| formula | system | theory | remark | σ_max (total electron-impact ionization) [Å²] |
|---|---|---|---|---|
| gaseous Mg(OMe) | name: methoxomagnesium | binary-encounter-Bethe (BEB) theory on G0W0 levels//ωB97X-D3(BJ) | this method missed its lab check | 8.54 |
| gaseous PO2F | name: fluorodioxophosphorus | binary-encounter-Bethe (BEB) theory on Hartree-Fock orbitals with an ωB97M-V threshold | this method missed its lab check | 5.57 |
| gaseous IF7 | name: iodine heptafluoride | binary-encounter-Bethe (BEB) theory on G0W0 levels//ωB97X-D3(BJ) | this method missed its lab check | 11.5 |
| gaseous Si(SH)3 | name: tris(sulfanyl)silicon | binary-encounter-Bethe (BEB) theory on Hartree-Fock orbitals with an ωB97M-V threshold | this method missed its lab check | 15.0 |